DFT results

formula, space group, system, functional, remark, density of states within about 0.4 eV of the Fermi level [states/eV per atom]
Al3N2As, No. 186, -, vdW-DF3-opt2, -, 0.119
Hf2Nb2S7Te, Cm, -, HSE06+D3(BJ), -, 0.364
Ca2Ir4ZnGe3, C222, "Si substituting for Ge (5-fold site), 1 in 9", r2SCAN, -, 0.349
A-site-ordered perovskite NaCu3V4O12, -, "Cd_Cu center, 1/6 substitution", SG4, "doubtful: the cells may differ in a second way, such as a distortion that only some of them made, so their differences needn't come from the stated change", 0.318
Pd4SeS7, P3m1, -, rev-vdW-DF2, -, 0.337
Mg5Pt2, No. 15, -, r2SCAN+D3(BJ)+SOC, -, 0.344
A15 Nb3Pt, -, "Pb_Nb center, 1/24 substitution", r2SCAN+rVV10, -, 0.912
TaZn3, No. 194, -, HSE06, -, 0.255